tantalum tungsten molybdenum nitride Ta3WMo2N4 (P4mm, #99), V_Mo^{0} (5-fold site), supercell of 40 atoms by DFT (r2SCAN) → mean radial shift ⟨Δr⟩ of the defect's first neighbours (negative if inward) 0.050 Å, largest displacement magnitude among host-lattice atoms 0.092 Å
NaK3P2O6F2 (P-3m1, #164), Na_K^{0} (6-fold site), supercell of 42 atoms by DFT (r2SCAN) → mean radial shift ⟨Δr⟩ of the defect's first neighbours (negative if inward) -0.236 Å, largest displacement magnitude among host-lattice atoms 0.283 Å
cesium potassium oxide CsKO2 (C2/c, #15), V_Cs^{0}, supercell of 32 atoms by DFT (r2SCAN) (remark: doubtful: the cell's symmetry or starting geometry may have kept it from a lower structure) → mean radial shift ⟨Δr⟩ of the defect's first neighbours (negative if inward) 0.037 Å, largest displacement magnitude among host-lattice atoms 0.579 Å
scandium nickel chloride Sc7NiCl12 (R-3, #148), V_Sc^{0} (next to 5 Cl and 1 Ni), supercell of 40 atoms by DFT (r2SCAN) → mean radial shift ⟨Δr⟩ of the defect's first neighbours (negative if inward) 0.063 Å, largest displacement magnitude among host-lattice atoms 0.195 Å
Nb-Mo-Rh compound Nb6Mo5Rh (C2/m, #12), V_Mo^{0} (site 3 of 3), supercell of 24 atoms by DFT (r2SCAN) → mean radial shift ⟨Δr⟩ of the defect's first neighbours (negative if inward) -0.037 Å, largest displacement magnitude among host-lattice atoms 0.042 Å
titanium niobium carbide TiNb4C4 (I4/m, #87), V_Ti^{0}, supercell of 36 atoms by DFT (r2SCAN) → mean radial shift ⟨Δr⟩ of the defect's first neighbours (negative if inward) 0.052 Å, largest displacement magnitude among host-lattice atoms 0.052 Å
W3GeSi5 (Fmm2, #42), Ge_Si^{0} (next to 5 Si and 5 W), supercell of 27 atoms by DFT (r2SCAN) → mean radial shift ⟨Δr⟩ of the defect's first neighbours (negative if inward) 0.022 Å, largest displacement magnitude among host-lattice atoms 0.030 Å
Al3Ga3N5P (Pm, #6), V_N^{0} (site 1 of 5), supercell of 24 atoms by DFT (r2SCAN) → mean radial shift ⟨Δr⟩ of the defect's first neighbours (negative if inward) -0.001 Å, largest displacement magnitude among host-lattice atoms 0.107 Å